## Ir2NaO6Pt (space group Cmmm), spin-orbit: if heavy
the bands' velocities (r2SCAN, with PBEsol's spin-orbit correction) results
r2SCAN plasma energy including any spin-orbit correction: 1.95 eV

## Y4Ta20Bi4Sb7O4 (space group P2/m)
r2SCAN+rVV10 results
E_form: -0.79 eV/atom

## CoLiO4Si (space group P4_122), temperature: 300
Boltzmann equation in PET-MAD, on a structure that the potential relaxed and DFT didn't results
orientationally averaged κph at T = 300 K from the BTE with MLIP force constants: 35.73 W/mK
BTE-calculated κ_latt in the direction of easiest heat flow at 300 K (ML interatomic potential): 35.87 W/mK
Boltzmann-transport lattice thermal conductivity κl along the poorest-conducting direction at 300 K from a machine-learned force field: 35.44 W/mK
anisotropy factor κ_lat(max)/κ_lat(min) at T = 300 K from the BTE with MLIP force constants: 1.01
κL,avg (300 K, isotopically pure, BTE, MLIP): 36.17 W/mK
mean relative phonon linewidth at 300 K (BTE, machine-learning potential): 0.41 %

## Al2O6W (space group P-31m)
r2SCAN meta-GGA results
BTE-calculated LTC along the a axis at 300 K using r2SCAN: 21.39 W/mK
κ_lat,b (300 K, BTE, r2SCAN): 21.39 W/mK
lattice thermal conductivity κL in the c direction at 300 K from the phonon BTE with the r2SCAN functional: 25.80 W/mK
Λ50 at 300 K (phonon BTE, r2SCAN): 66.4 nm
directionally averaged lattice thermal conductivity κl at 300 K for a monoisotopic composition (Peierls–Boltzmann equation, r2SCAN): 23.10 W/mK
Γ_4ph/Γ_total of heat-carrying phonons at 300 K (r2SCAN, BTE): 2.2 %

## AgI (space group P3_221)
r2SCAN+D4 results
D_calc: 6.34 g/cm³
energy above the convex hull of competing phases: 25 meV atom⁻¹
expt.: AgI (α, hexagonal, P63mc): density 5.683 g/cm³ (293 K)

## HgZn2Te3 (space group Imm2)
HSE06 hybrid DFT results
calculated VBM–CBM gap: 1.28 eV

## N3YZr2 (space group P4/mmm), spin-orbit: if heavy
r2SCAN with the coupling to phonons results
γ (r2SCAN, with SOC correction if any): 6.81 mJ/(mol K²)

## ordered Mg0.2Cd0.8Cu (space group P4/m)
r2SCAN meta-GGA results
bulk modulus: 98 GPa